HSE06 on r2SCAN geometries predicts that a Ga atom (bonded to 4 O at 1.82 to 1.88 Å) in low-density amorphous InGaZnO4 (5.24 g/cm³) (sample 4, generated by quenching, no defect introduced) (remark: such values missed their lab check; a learned potential made the glass) has a ⁷¹Ga C_Q of 15.1 MHz.
HISS gives silicon-site iridium (Ir_Si) in alpha-quartz SiO2 (total magnetic moment 3 μB for q = 0 and 2 μB for q = -1, metastable configuration at q = -1) (remark: such barriers missed their lab check, and real ones can be far lower) an electron capture barrier from Marcus theory (initial charge state 0) of 2.08 eV.